1. UPtGe(101) slab [Imm2, orthorhombic], outermost layer 2 Ge, subsurface 2 Pt and, on the other side, outermost layer U, subsurface U and 2 Pt: DFT (r2SCAN) surface energy γ̄ (mean of top and bottom surfaces) 1.68 J/m^2, mean direction-averaged surface stress (tensile positive) 1.1 N/m